Simulation summary

With PBEsol, we obtain for trigonal LiPd2Ni9 (P-3m1) a net spin moment of 0.5 μ_B/atom.
Calculations on cubic Co3Si (Pm-3m) (ε_biax = +0.75% in the (111) plane) with HISS yield a net spin moment of 1.2 μ_B/atom.
With PBEsol+SOC, we obtain for orthorhombic Eu2Pd3 (Immm) a net spin moment of 2.7 μ_B/atom.
With r2SCAN, we obtain for rhombohedral Mn4HgSTe4 (R3m) (lattice parameters set to Mg4HgSTe4 values) a net spin moment of 2.0 μ_B/atom.
With HSE06, we obtain for monoclinic Ba2CuNiO4 (C2/m) (ε_biax = -1% in the (001) plane) a net spin moment of 0.1 μ_B/atom.
With PBEsol, we obtain for tetragonal LaEuPo2 (P4/mmm) a net spin moment of 1.8 μ_B/atom.
Calculations on tetragonal Mn2GaBi3 (P-4m2) with PBEsol yield a net spin moment of 1.1 μ_B/atom.
Calculations on SrRhO3 (Imma) with PBEsol+SOC yield a net spin moment of 0.2 μ_B/atom.
With LDA+U, we obtain for cubic BaSrFeTaO6 (F-43m) (remark: not the ground state) a net spin moment of 0.5 μ_B/atom.
Calculations on Mg3MnO4 (Pm-3m) with r2SCAN+rVV10 yield a net spin moment of 0.0 μ_B/atom.
Calculations on rhombohedral vanadium(IV) sulfide (R3m) with PBEsol yield a net spin moment of 0.2 μ_B/atom.
Calculations on monoclinic Zr3Ir6Fe2Co (C2/m) with PBEsol+SOC yield a net spin moment of 0.3 μ_B/atom.
With PBEsol, we obtain for monoclinic Ag2TiInO4 (C2/m) (remark: not the ground state) a net spin moment of 0.0 μ_B/atom.
Calculations on LaEu3Po4 (Pm-3m) with PBEsol yield a net spin moment of 2.6 μ_B/atom.
Calculations on tetragonal V2ZnPd5 (I4/mmm) with WC yield a net spin moment of 0.5 μ_B/atom.
With LAK, we obtain for cubic CrSn4 (Im-3m) a net spin moment of 0.6 μ_B/atom.
With optB86b-vdW, we obtain for trigonal TaTi3CN3 (P3m1) (lattice parameters set to TaW3CN3 values) a net spin moment of 0.1 μ_B/atom.
With PBEsol, we obtain for tetragonal PtNi4 (I4/m) a net spin moment of 0.6 μ_B/atom.
Calculations on CuC2N2O2 (P-1) with HSE06+D3(BJ) (remark: not the ground state) yield a net spin moment of 0.1 μ_B/atom.
Calculations on orthorhombic CuSiSO2 (Pmc2_1) with vdW-DF-C09 (remark: doubtful: the run may have ended in a false, metastable or unconverged electronic or spin state) yield a net spin moment of 0.0 μ_B/atom.
With optB88-vdW, we obtain for hexagonal TiCoGe (P-62m) (-2.4% [11-20] uniaxial strain) a net spin moment of 0.0 μ_B/atom.
Calculations on tetragonal MgFeNi2C (P4/mmm) with r2SCAN yield a net spin moment of 0.4 μ_B/atom.
Calculations on monoclinic molybdenum(III) iodide (C2/m) with rVV10 yield a net spin moment of 0.0 μ_B/atom.
With PBEsol, we obtain for inverse Heusler Mn2CoSi (F-43m) a net spin moment of 0.7 μ_B/atom.